DFT results

hybrid DFT (HSE06) predicts that K2PtC2 (space group P-3m1) has a calculated bandgap energy of 1.6 eV. PBE0 predicts that Rb2LiFeO4 (space group Cmc21) has a magnetization M of 0.4 μB per atom.